Simulation summary

binary-encounter-Bethe (BEB) theory on G0W0 levels//ωB97X-D3(BJ) gives gaseous Co(CF3)(CO)3 (name: tricarbonyl(trifluoromethyl)cobalt) (remark: not checked against measurements; a ground state's spin is unsure) a total electron impact ionisation cross-section at 10 eV of 0.176 Å², a total electron impact ionisation cross-section at 12 eV of 0.600 Å², a total electron impact ionisation cross-section at 15 eV of 1.30 Å², a total electron impact ionisation cross-section at 20 eV of 3.69 Å², a total electron impact ionisation cross-section at 30 eV of 9.01 Å² and a total electron impact ionisation cross-section at 50 eV of 14.6 Å².
binary-encounter-Bethe (BEB) theory on G0W0 levels//ωB97X-D3(BJ) gives gaseous MoF(OH) (name: fluoro(hydroxo)molybdenum) (remark: not checked against measurements) a total electron impact ionisation cross-section at 10 eV of 0.271 Å², a total electron impact ionisation cross-section at 12 eV of 0.782 Å², a total electron impact ionisation cross-section at 15 eV of 1.78 Å², a total electron impact ionisation cross-section at 20 eV of 3.63 Å², a total electron impact ionisation cross-section at 30 eV of 6.08 Å² and a total electron impact ionisation cross-section at 50 eV of 8.18 Å².
binary-encounter-Bethe (BEB) theory on G0W0 levels//ωB97X-D3(BJ) gives gaseous SOCl (name: chlorooxosulfur) (remark: not checked against measurements) a total electron impact ionisation cross-section at 10 eV of 0.00810 Å², a total electron impact ionisation cross-section at 12 eV of 0.133 Å², a total electron impact ionisation cross-section at 15 eV of 0.873 Å², a total electron impact ionisation cross-section at 20 eV of 2.58 Å², a total electron impact ionisation cross-section at 30 eV of 5.13 Å² and a total electron impact ionisation cross-section at 50 eV of 7.36 Å².
binary-encounter-Bethe (BEB) theory on G0W0 levels//ωB97X-D3(BJ) gives gaseous BeS (name: beryllium monosulfide) (remark: not checked against measurements) a total electron impact ionisation cross-section at 10 eV of 0.390 Å², a total electron impact ionisation cross-section at 12 eV of 1.46 Å², a total electron impact ionisation cross-section at 15 eV of 3.03 Å², a total electron impact ionisation cross-section at 20 eV of 4.80 Å², a total electron impact ionisation cross-section at 30 eV of 6.72 Å² and a total electron impact ionisation cross-section at 50 eV of 7.52 Å².